Computed values

* reaction NbBr$_5$* + Si* → NbBr$_4$* + SiBr* on Si-terminated NbSi$_2$(10$\bar{1}$2) precovered with 13.7 Si per nm², 1.53 nm² cell: optB88-vdW//rev-vdW-DF2 (remark: the same calculation in rev-vdW-DF2 missed its lab check on clean surfaces' barriers; the layer has a lower arrangement that the search missed; the surface itself rearranges) transition-state energy relative to that on the clean surface, both referenced to the gas phase 1.03 eV
* ZnO (P63mc) with S on 1.39% of the O sites (5.9×10²⁰ cm⁻³), periodic array of neutral dopants, at the undoped r2SCAN lattice, no spin-orbit coupling: DFT (r2SCAN) (remark: the same calculation in HSE06 missed its lab check) theoretical doping-induced change in the separation of the host-like conduction and valence band edges 0.022 eV
* ZB gallium(III) arsenide, pair made of Sn substituting for Ga and an As monovacancy, net spin 1 μB at charge +1 and 0 μB at charge 0, in a metastable form at charge +1: DFT (r2SCAN) (remark: one charge is never the lowest (negative U); from an extrapolated curve; such values missed their lab check) reorganisation energy λ for q = +1, starting at the q = 0 equilibrium geometry 0.37 eV
* layered hexagonal (held flat) AlN with Zn on 12.5% of the cation sites and Sn on 12.5% of the cation sites, stress-free, one quasi-random Al36Zn6Sn6N48 cell: DFT (r2SCAN) (remark: not checked against measurements) lattice parameter a 3.349 Å, lattice constant c 4.362 Å